compound; symmetry; method; result
orthorhombic CaMg5Sn2; Immm; DFT (r2SCAN); "interband ε2 (0.5 eV) 21; interband ε2 (0.75 eV) 25; interband ε2 (1 eV) 22; interband ε2 (1.25 eV) 18; interband ε2 (1.5 eV) 24; interband ε2 (2 eV) 30"
monoclinic KFeScS3; P21/m; hybrid DFT (HSE06); calculated least direct gap 1.72 eV